First-principles data

compound, symmetry, functional, remark, ΔH_f [eV atom⁻¹]
triclinic Sn3ZnO4, P-1, PBE+D3(BJ), -, -1.25
trigonal ZrSiC2, P3m1, optB88-vdW, doubtful: it includes the strain energy of another functional's geometry, -0.16